First-principles data

DFT-r2SCAN predicts that the (111) surface of HgRh2S4 (space group Fd-3m) has a surface energy σ of 0.90 J m⁻².

DFT-r2SCAN gives Li4AlTiSi2O8(PO4) (space group Cc) a computed min. direct gap of 3.32 eV.

r2SCAN+rVV10 gives the (101) facet of BaCuSb2 (barium copper antimonide) (space group Cmcm) a surface energy σ of 0.64 J m⁻².

r2SCAN+U predicts that IrVO5 (iridium vanadium oxide) (space group Pnma) has a crystallographic density D_x of 5.01 g/cm³, an E_compound − E_competing phases of 73 meV/atom and a total DOS at the Fermi energy of 0.15 per eV per atom.

DFT-r2SCAN predicts that Lu4HfN5 (space group I4/mmm) has a net magnetic moment μ of 0.00 μB/atom.

DFT-r2SCAN gives the (010) surface of Cd3Te2Se (space group Cc) (remark: on (010), next to Cd and Se) an activation barrier E_a for dissociative adsorption of H2(g) calculated with the r2SCAN functional of 1.185 eV, a r2SCAN final-state (FS) energy of H2 split into neighbouring adsorbates of 1.02 eV and a H2 dissociation TS energy (r2SCAN) of 1.19 eV.

DFT-r2SCAN predicts that Sc3TaO6 (space group Ia-3) has a mean atomic volume of 11.9 A^3/atom.

DFT-r2SCAN predicts that ScAgIn2 (space group P4/mmm) has a crystallographic density D_x of 7.56 g/cm³, an E_compound − E_competing phases of 29 meV/atom, a cohesive energy of 3.28 eV atom⁻¹ and a total DOS at the Fermi energy of 0.56 per eV per atom.